Simulation summary

SG4 gives a neutral Si-on-In antisite defect in Zr4InSiC2 in No. 187 (32-atom supercell, elemental reference states) (remark: doubtful: it includes the strain energy of another functional's geometry) a defect formation energy of 0.2 eV.
SG4 predicts that neutral La$_\text{Cu}$ in LaY$_{2}$Cu$_{2}$Al$_{7}$ in C2/m, no. 12 (36-atom cell, from the pure elements) (remark: doubtful: it includes the strain energy of another functional's geometry) has a defect formation energy of 2.8 eV.
r2SCAN gives neutral V$_\text{B}$ (9-fold site) in MoMn$_{2}$B$_{4}$ in Immm, no. 71 (35-atom cell, from the pure elements) a defect formation energy of 1.2 eV.
PBEsol gives neutral B$_\text{i}$ in MnFe$_{5}$Co$_{2}$ in I4/mmm, no. 139 (32-atom cell, from the pure elements) a defect formation energy of 1.2 eV.
PBEsol gives a neutral Rh vacancy in Rh2AuIn in P4/mmm (32-atom cell, from the pure elements) a defect formation energy of 0.3 eV.
HSE06 gives neutral S$_\text{Te}$ (next to 3 Hg and 1 Zn) in HgZn$_{2}$STe$_{2}$ in P3m1, no. 156 (24-atom cell, from the pure elements) (remark: doubtful: it includes the strain energy of another functional's geometry) a defect formation energy of -0.4 eV.
r2SCAN gives neutral Ge$_\text{Sn}$ in SnGe$_{10}$Si in P3m1, no. 156 (48-atom cell, from the pure elements) a defect formation energy of -0.3 eV.
MACE-MPA-0 (machine-learned potential) predicts that neutral B$_\text{i}$ in SnBiSe in P3m1, no. 156 (24-atom cell, from the pure elements) (remark: doubtful: it includes the strain energy of another functional's geometry) has a defect formation energy of 2.2 eV.
optB88-vdW predicts that a neutral Zr vacancy in Zr2AlN in R-3m (52-atom cell, from the pure elements) (remark: doubtful: it includes the strain energy of another functional's geometry) has a defect formation energy of 3.0 eV.
r2SCAN gives neutral V$_\text{C}$ (site 1 of 2) in Zr$_{5}$C$_{4}$N in C2/m, no. 12 (30-atom cell, from the pure elements) a defect formation energy of 1.8 eV.
r2SCAN+rVV10 predicts that neutral Cu$_\text{i}$ in MnIn$_{2}$SnO$_{6}$ in R-3, no. 148 (30-atom cell, from the pure elements) (remark: not the ground state; doubtful: it includes the strain energy of another functional's geometry) has a defect formation energy of 2.2 eV.
r2SCAN gives a neutral Zn-on-Ga antisite in Zn2Ga in I4/mmm (27-atom cell, Ga-rich) a defect formation energy of -0.2 eV.
PBEsol gives neutral V$_\text{As}$ (site 1 of 3) in In$_{4}$AlN$_{2}$As$_{3}$ in P1, no. 1 (30-atom cell, from the pure elements) a defect formation energy of 0.6 eV.
r2SCAN predicts that neutral V$_\text{La}$ in La$_{2}$ZrPd$_{9}$ in P4/mmm, no. 123 (24-atom cell, from the pure elements) has a defect formation energy of 4.9 eV.
PBEsol gives neutral La$_\text{Cu}$ in LaPt$_{3}$Cu$_{2}$ in P6/mmm, no. 191 (36-atom cell, from the pure elements) (remark: doubtful) a defect formation energy of 0.8 eV.
PBEsol predicts that neutral V$_\text{Sn}$ (site 3 of 5) in SiSn in Imm2, no. 44 (30-atom cell, Sn-rich) (remark: doubtful: a label or description may not fit the structure that was computed) has a defect formation energy of 1.9 eV.